Simulation summary

InGaZnO4 in the amorphous state, O atom (neighbours Ga at 1.91 Å (which has 3 O), Zn at 2.02 Å (4 O), Zn at 2.07 Å (4 O), Zn at 2.08 Å (4 O); 2.74 Å from the defect) at an O vacancy (charge 0; the missing O was bonded to 2 Ga and 1 Zn; nearest metals Ga at 1.4 Å, Ga at 1.5 Å, Zn at 2.8 Å, In at 2.9 Å and In at 3.4 Å) | LAK ΔSCF on r2SCAN geometries (remark: not checked against measurements; a learned potential made the glass; includes a lasting rearrangement of the glass) | O 1s core-level shift (CLS) from the mean O binding energy in the pristine film -0.39 eV